Computed values

gaseous MoOClBr, name: bromochlorooxomolybdenum
functional: ωB97X-D3(BJ)
r(Mo-O): 1.638 Å
r(Mo-Cl): 2.268 Å
r(Mo-Br): 2.409 Å
Br–Mo–Cl angle: 120 degrees
Br–Mo–O angle: 119 degrees
Cl–Mo–O angle: 121 degrees